{"compound": "hydroxylated m-ZrO₂(001) (7.5 bridging OH nm⁻²)", "system": "etch step *Zr + *OH + HF(g) → *Zr-F + H2O(g) (HF turning OH into H2O), 1.07 nm² cell", "method": "HSE06-D3(BJ)//r2SCAN+rVV10", "remark": "not checked against measurements", "intrinsic activation energy (relative to the adsorbed reactant) [eV]": 0.07, "relative energy of the transition state, with the separated reactants as zero [eV]": -0.41, "transition-state energy relative to the adsorbed products [eV]": 0.41}
{"compound": "the reaction Ru(C6H6)* → Ru* + C6H6* on Ru(0001)", "method": "harmonic transition-state theory on optB88-vdW//rev-vdW-DF2", "remark": "the same calculation in rev-vdW-DF2 missed its lab check on barriers; DFT didn't follow the whole path", "log10 of the rate constant of the forward reaction in s⁻¹ at 200 °C": 4.1, "log10 of the rate constant of the forward reaction in s⁻¹ at 300 °C": 5.3, "log10 of the rate constant of the forward reaction in s⁻¹ at 400 °C": 6.2, "log10 of the backward rate constant in site⁻¹ s⁻¹ at 300 °C and unit coverages": 3.2}
{"compound": "dissociation of gaseous NbFCl₂⁺ into NbCl₂ and F⁺", "method": "ωB97M-V//ωB97X-D3(BJ)", "remark": "not checked against measurements", "dissociation energy at 0 K [eV]": 15.02}
{"compound": "B_Ni in NiSi(111) (Ni/Si-terminated, site depth 4.0 Å)", "system": "axes b < a < c", "method": "r2SCAN+rVV10 on rescaled rev-vdW-DF2 geometries", "remark": "the same calculation in rev-vdW-DF2 missed its lab check on pure metals", "E_sub (B from BH₃(g) − 3/2 H₂(g), Ni to FM bulk Ni) [eV]": 1.63}
{"compound": "wurtzite AlN(0001) film sandwiched between Ti-terminated TiC(111) electrodes under short-circuit conditions", "system": "8 cation planes thick, rock-salt TiC strained to fit the film, abrupt single-domain model, planes counted from the interface that the polarization points away from", "method": "r2SCAN+rVV10", "remark": "not checked against measurements", "out-of-plane polar off-centering of cations relative to anions in cation plane 1 [Å]": 0.59, "out-of-plane polar off-centering of cations relative to anions in cation plane 2 [Å]": 0.60, "out-of-plane polar off-centering of cations relative to anions in cation plane 3 [Å]": 0.60, "out-of-plane polar off-centering of cations relative to anions in cation plane 4 [Å]": 0.60, "out-of-plane polar off-centering of cations relative to anions in cation plane 5 [Å]": 0.60, "out-of-plane polar off-centering of cations relative to anions in cation plane 6 [Å]": 0.60}
{"compound": "Hg₂Rb", "space_group": "Imma, orthorhombic", "system": "r2SCAN structure, axes a < b < c", "method": "r2SCAN+SOC", "mean Fermi velocity v_F [×10⁵ m/s]": 5.39}
{"compound": "the reaction CNH* → CN* + H* on Ir(111)", "method": "harmonic transition-state theory on r2SCAN+rVV10//rev-vdW-DF2", "remark": "the same calculation in rev-vdW-DF2 missed its lab check on barriers", "log10 of the rate constant of the forward reaction in s⁻¹ at 200 °C": -0.2, "log10 of the rate constant of the forward reaction in s⁻¹ at 300 °C": 1.8, "log10 of the rate constant of the forward reaction in s⁻¹ at 400 °C": 3.2, "log10 of the backward rate constant in site⁻¹ s⁻¹ at 300 °C and unit coverages": 4.4}
{"compound": "gaseous InF3(py)", "system": "name: trifluoro(pyridine)indium", "method": "ωB97M-V//ωB97X-D3(BJ)", "change in cation energy upon optimization from the neutral structure to loosely bound fragments [eV]": -0.51, "energy of the optimised anion relative to the vertically formed anion [eV]": -0.45}